Computed values

Formula; Symmetry; Case; Functional; Remark; VBM depth below vacuum [eV]
tungsten difluoride dioxide; -; nanosheet; r2SCAN; doubtful; 9.44
K4ZnSb2; R-3m; (11-20) surface, 11.9 Å film; r2SCAN; -; 3.05